Computed values

| compound | space group | case | method | d_NN(Rh–O) at q = +3 [angstrom] | distance of the Rh atom from the lattice site, charge +3 [angstrom] | d_NN(Rh–O) at q = +2 [angstrom] | distance of the Rh atom from the lattice site, charge +2 [angstrom] | d_NN(Rh–O) at q = -1 [angstrom] | distance of the Rh atom from the lattice site, charge -1 [angstrom] |
|---|---|---|---|---|---|---|---|---|---|
| HfZrO4 | #4 | substitutional Rh impurity at the Hf site, alloy with ordered site occupancies | r²SCAN | 1.88 | 0.10 | 1.86 | 0.33 | 2.02 | 0.35 |